Simulation summary

Formula; Symmetry; Case; Functional; Remark; Result
Cd₂HgSe₃; P2₁; V_Hg× defect, 24 atoms/cell; HSE; doubtful; "net spin moment of the cell 0.500 μB; largest spin moment on one atom 0.147 μB"
Rb2PtBr2I4; I4/mmm; neutral Br interstitial, 36-atom cell; GGA-PBEsol; doubtful: the moment doesn't fit the electron count, so bands are partly filled on this k-mesh; "net spin moment of the cell 0.897 μB; largest spin moment on one atom 0.308 μB"
CsCl-type BeTi; -; Cu_Ti defect, site fraction 1/32; r²SCAN; doubtful; "net spin moment of the cell 1.004 μB; largest spin moment on one atom 0.144 μB"
ZnTa2O6; P42/mnm; Re substituting for Ta, 1 in 8; GGA-PBEsol; -; "net spin moment of the cell 2 μB; largest spin moment on one atom 0.962 μB"
stannite Cu2ZnGeSe4; I-42m; Mn substituting for Zn, 1 in 4; WC; -; "net spin moment of the cell 4.926 μB; largest spin moment on one atom 4.481 μB"
MgNi₄O₈; R3̄m; Se_O defect (3-fold site), site fraction 1/16; r²SCAN; not the ground state; "net spin moment of the cell 4 μB; largest spin moment on one atom 1.676 μB"
AgAlO2; P63/mmc; Ru substituting for Ag, 1 in 8; r²SCAN; -; net spin moment of the cell 2.938 μB
MnNiF₆; R3̄; Sn_Mn defect, site fraction 1/4; r²SCAN; -; "net spin moment of the cell 17 μB; largest spin moment on one atom 2.662 μB"
Hg2Zn2Se3Te; P-4m2; neutral Zn-on-Se antisite (next to 4 Zn), 32-atom cell; r2SCAN+D4; doubtful: the moment doesn't fit the electron count, so bands are partly filled on this k-mesh; "net spin moment of the cell 0.889 μB; largest spin moment on one atom 0.115 μB"
1T-vanadium(IV) selenide; -; In_V defect, site fraction 1/9; r2SCAN+D3(BJ); doubtful; "net spin moment of the cell 8.14 μB; largest spin moment on one atom 1.459 μB"
Pt₇Cu₅; Pmm2; Co_Pt defect (site 5 of 5), with 4.76% cobalt; r2SCAN+rVV10; doubtful; net spin moment of the cell 2.981 μB
delafossite ScCuO₂; R3̄m; Ag_Sc defect, with 14.3% silver; PBEsol+SOC; -; "net spin moment of the cell 1.972 μB; largest spin moment on one atom 0.428 μB; largest orbital moment on one atom, in size 0.069 μB"
Ba₂LaTaO₆; C2/m; As_O defect (4-fold site), site fraction 1/24; HLE16; -; "net spin moment of the cell 1.035 μB; largest spin moment on one atom 0.404 μB"
iron(IV) chloride; Cmmm; Fe_Cl× defect (1-fold site), 30 atoms/cell; rVV10; doubtful; "net spin moment of the cell 0.410 μB; largest spin moment on one atom 3.488 μB"
SiC₂N₄; Pn3̄m; Ge_N defect, site fraction 1/16; r2SCAN+rVV10; -; "net spin moment of the cell 1 μB; largest spin moment on one atom 0.105 μB"
trirutile Ta₂VO₆; -; Te_Ta defect, with 25% tellurium; LDA; not the ground state; "net spin moment of the cell 5 μB; largest spin moment on one atom 2.044 μB"
gadolinium orthoniobate; C2/c; Ta_Nb defect, site fraction 1/4; GGA-PBEsol; -; "net spin moment of the cell 28 μB; largest spin moment on one atom 6.873 μB"
SrTa₄O₁₁; P6₃22; Fe_Ta defect (site 2 of 2), site fraction 1/8; TASK; -; "net spin moment of the cell 3.015 μB; largest spin moment on one atom 3.005 μB"
InGa₂AlAs₄; I4̄2m; V_As× defect, 32 atoms/cell; HSE; doubtful; "net spin moment of the cell 0.000 μB; largest spin moment on one atom 0.000 μB"
orthorhombic InS; Pnnm; Cr substituting for In, 1 in 16; r²SCAN; -; "net spin moment of the cell 3 μB; largest spin moment on one atom 2.904 μB"
H₄MnO₂Br₂; C2/m; V_Br× defect, 36 atoms/cell; r²SCAN; not the ground state; "net spin moment of the cell 19.07 μB; largest spin moment on one atom 4.412 μB"
γ-GaSe; R3m; V substituting for Ga (site 2 of 2), 7.14% V; HSE; -; "net spin moment of the cell 2 μB; largest spin moment on one atom 1.988 μB"
Cs2K2ZnSb2; R-3m; Ge substituting for Sb, 1 in 8; HSE; -; "net spin moment of the cell 1 μB; largest spin moment on one atom 0.251 μB"
Na₂CdSnCl₆; R3; Sn_Na× defect (site 2 of 2), 30 atoms/cell; r²SCAN; doubtful: the run may have ended in a false, metastable or unconverged electronic or spin state; "net spin moment of the cell 0.125 μB; largest spin moment on one atom 0.040 μB"